[DFT-HSE06] V3P4O14 [P2_1/c]: theoretical smallest direct gap = 0.56 eV